According to WC, silicon carbide (SiC) in P6̄m2 (remark: doubtful: it includes the strain energy of another functional's geometry) has a relative energy vs. the P63mc polymorph of 1268 meV/atom.
According to revTPSS, molybdenum mononitride (MoN) in P6₃/mmc (remark: doubtful: it includes the strain energy of another functional's geometry) has a relative energy vs. the P63mc polymorph of 11.92 meV/atom.
According to GGA-PBE, zinc sulfide (ZnS) in P6₃/mmc has a relative energy vs. the P63mc polymorph of 239.7 meV/atom.